Simulation summary

crystal & symmetry & system & theory & electron affinity [eV] \\
\hline
CsCuUSe3 & Cmcm & (010) surface, top layer Cs, then 2 Se, from the bulk band edges & HSE06 & 1.08 \\
Li5NBr2 & Immm & (100) surface, ending in Li5NBr2 over Li5NBr2, from the bulk band edges & HSE06 & 1.53 \\
Sr2SnO4 & Cmce & (110) surface, ending in O over O and Sr, from the bulk band edges & HSE06 & 2.03 \\
C3H12NNaO8P2 & P-1 & (010) surface, top layer O, then H, from the bulk band edges & HSE06 & 1.18 \\
Gd2V2O7 & C2 & (001) surface, top layer V, then O, from the bulk band edges & r2SCAN+U & 3.52 \\
cesium sulfamate & P2_1/c & (100) surface, top layer O, then Cs, from the bulk band edges & r2SCAN & 0.52 \\
BaMnSbF & P4/nmm & (100) surface, ending in BaMnSbF over BaMnSbF, from the bulk band edges & r2SCAN+rVV10 & 2.49 \\
orthorhombic Y2TiO5 & Pnma & (001) surface, top layer O, then Y, from the bulk band edges & HSE06 & 1.64 \\
BaAs2 & Pc & (010) surface, ending in half a plane of Ba over As, from the bulk band edges & r2SCAN+rVV10 & 2.35 \\
LiNbWO6 & P-421m & (001) surface, ending in Li over 2 O, from the bulk band edges & r2SCAN & 3.88 \\
Ag2SiTe3 & Cc & (11-1) surface, ending in Te over Te and Si, from the bulk band edges & r2SCAN+rVV10 & 4.24 \\
Ba2ZnN2 & I4/mmm & (110) surface, ending in Ba2ZnN2 over Ba2ZnN2, from the bulk band edges & r2SCAN & 2.14 \\